First-principles data

We ran ωB97M-V//ωB97X-D3(BJ) on gaseous BH3(py) (name: trihydrido(pyridine)boron) (remark: not checked against measurements) and found that its vertical ionisation energy (VIE) is 9.69 eV, its adiabatic IP is 8.42 eV, its EA_v is 0.20 eV, its EA_ad is 0.53 eV and its E(neutral) − E(anion) at the anion's equilibrium geometry is 0.64 eV.

We ran RPBE//rev-vdW-DF2 on IrH(PF₃)₃(ads) on IrSi(011) (b < a < c setting) with outermost Si layer (remark: the same calculation in rev-vdW-DF2 missed its lab check) and found that its formation energy (reference phases: Ir(s), HF(g), PH₃(g), H₂(g)) is -5.10 eV.

When iron replacing indium in bixbyite In₂O₃ (Q = +1, S = 2, In site, CN 6, avg. d(In–O) = 2.19 Å, ~C2) is calculated with DD-PBE0 on HSE06 geometries, the total net spin on iron atoms is 3.73 electrons, the total net spin on indium atoms is 0.04 electrons and the total net spin on oxygen atoms is 0.23 electrons.

We ran RPBE//r²SCAN+rVV10 on the reaction CCTBA → C12H9Co2O6* + H* (by C-H scission; CCTBA = dicobalt hexacarbonyl tert-butylacetylene) on bare Ru(0001) (1.01 nm² cell) (remark: r2SCAN+rVV10 missed its lab check on barriers; the adsorbed molecule has a nearly broken bond) and found that its activation barrier from the adsorbed state is 0.25 eV.

We ran DD-PBE0 on HSE06 geometries on nickel replacing hafnium in m-HfO₂ (charge 0, spin 1, about C1 symmetry, nucleus: O with 1 Ni at 1.86 Å and 2 Hf at 2.05 to 2.12 Å, 1.86 Å from the atom with the most spin) (remark: the ground state is unsure) and found that its ¹⁷O isotropic hyperfine coupling constant is -3.95 MHz, its ¹⁷O dipolar hyperfine coupling T (A∥ = a_iso + 2T) is 2.73 MHz, its quadrupolar coupling constant χ of oxygen-17 is -5.97 MHz and its net spin within the atom's Voronoi cell is -0.025 electrons.

When an O atom (bonded to 1 In, 1 Ga and 1 Zn; 3.71 Å from the defect) at interstitial H (charge -1; as H on metal; nearest metals Zn at 1.6 Å, Zn at 1.9 Å, Zn at 2.6 Å, Zn at 2.8 Å and Zn at 2.9 Å) in amorphous phase of In-Ga-Zn-O with 1:1:4 cation stoichiometry is calculated with DFT (r2SCAN) (remark: not checked against measurements; a learned potential made the glass; usually not the lowest form at this charge; includes a lasting rearrangement of the glass; without the cell's charged background, about 0.2 eV higher per unit of positive charge; with the core hole its sign may differ), the initial-state chemical shift of the O 1s binding energy from its mean in the defect-free film is -0.10 eV and the O 1s binding energy shift without final-state effects, relative to the same atom in the absence of the defect is 0.14 eV.

We ran ωB97M-V//ωB97X-D3(BJ) on the reaction AsOF₂⁺(g) → AsF₂⁺(g) + O(g) (remark: not checked against measurements) and found that its energy of dissociation at 0 K is 1.30 eV.

When a defect pair of a sulfur substitutional and oxygen at an interstitial site in Si (Cs-symmetric defect, net charge 0) is calculated with PBEsol at r²SCAN's lattice, the average distance between the defect O and its 2 neighbouring Si atoms in a supercell of 64 lattice sites sampled at a single k-point is 1.680 Å and the average distance between the defect S and its 2 neighbouring Si atoms in a supercell of 64 lattice sites sampled at a single k-point is 2.238 Å.